{"compound": "Cu3Ru4O12", "space_group": "Im-3", "system": "(211) surface", "method": "r²SCAN", "surface energy [J/m2]": 1.5}
{"compound": "wurtzite-derived Zn₂PN₃(010) surface", "method": "r2SCAN+rVV10", "surface energy [J/m2]": 1.8}
{"compound": "erbium iron boride ErFe₄B", "space_group": "P6/mmm, no. 191", "system": "(101̄2)-oriented surface", "method": "r²SCAN", "surface energy [J/m2]": 2.4}
{"compound": "Na3Cd4", "space_group": "Immm", "system": "(105) surface", "method": "r2SCAN+rVV10", "remark": "perhaps lowered by a distortion", "surface energy [J/m2]": 0.4}
{"compound": "SiSe(100) surface", "space_group": "P2₁/c, no. 14", "method": "r2SCAN+rVV10", "surface energy [J/m2]": 0.1}
{"compound": "calcium cadmium phosphide Ca₂CdP₂", "space_group": "Cmc2₁, no. 36", "system": "(130)-oriented surface", "method": "r²SCAN", "surface energy [J/m2]": 0.8}
{"compound": "SrCa4(PO4)3F", "space_group": "P63", "system": "(10-12) surface", "method": "r²SCAN", "surface energy [J/m2]": 0.9}
{"compound": "Mg3Te2Se", "space_group": "Cc", "system": "(22-1) surface", "method": "r2SCAN+rVV10", "surface energy [J/m2]": 0.6}
{"compound": "PdS2", "space_group": "C2/c", "system": "(111) surface", "method": "r²SCAN", "surface energy [J/m2]": 0.8}
{"compound": "Ca₃AsP₂(112̄0) surface", "space_group": "P6̄2m, no. 189", "method": "r2SCAN+rVV10", "surface energy [J/m2]": 0.9}
{"compound": "double perovskite La₂MnTiO₆(101̄) surface", "method": "r²SCAN", "surface energy [J/m2]": 1.2}
{"compound": "Sr₃SiO₅(101) surface", "space_group": "I4/mcm, no. 140", "method": "r²SCAN", "surface energy [J/m2]": 1.0}
{"compound": "AgSn2Se3", "space_group": "Immm", "system": "(123) surface", "method": "r2SCAN+rVV10", "surface energy [J/m2]": 0.5}
{"compound": "praseodymium copper silicide Pr₂CuSi₂", "space_group": "C2/m, no. 12", "system": "(101̄)-oriented surface", "method": "r²SCAN", "surface energy [J/m2]": 1.1}
{"compound": "BaCd4Ge2", "space_group": "Cmmm", "system": "(131) surface", "method": "r²SCAN", "surface energy [J/m2]": 0.6}
{"compound": "In3AlP4", "space_group": "I-42m", "system": "(101) surface", "method": "r²SCAN", "surface energy [J/m2]": 1.0}
{"compound": "samarium thallium telluride Sm₂TlTe", "space_group": "Fm3̄m, no. 225", "system": "(321)-oriented surface", "method": "r²SCAN", "surface energy [J/m2]": 0.5}
{"compound": "lead tin sulfide Pb₄SnS₅", "space_group": "I4/mmm, no. 139", "system": "(112)-oriented surface", "method": "r²SCAN", "surface energy [J/m2]": 0.2}
{"compound": "Ti4MoRe5", "space_group": "P4/mmm", "system": "(001) surface", "method": "r²SCAN", "surface energy [J/m2]": 3.3}
{"compound": "zinc aluminum selenide Zn₃Al₂Se₆", "space_group": "R3, no. 146", "system": "(101̄0)-oriented surface", "method": "r²SCAN", "surface energy [J/m2]": 0.5}
{"compound": "HfZr4O", "space_group": "C2/c", "system": "(301) surface", "method": "r²SCAN", "surface energy [J/m2]": 1.9}
{"compound": "AgHg₂BS₄(010) surface", "space_group": "Pmn2₁, no. 31", "method": "r²SCAN", "surface energy [J/m2]": 0.2}
{"compound": "YTiSbO₆(21̄1̄2) surface", "space_group": "P312, no. 149", "method": "r²SCAN", "surface energy [J/m2]": 1.1}
{"compound": "rhombohedral Al4C3", "space_group": "R-3m", "system": "(0001) surface", "method": "r²SCAN", "surface energy [J/m2]": 1.2}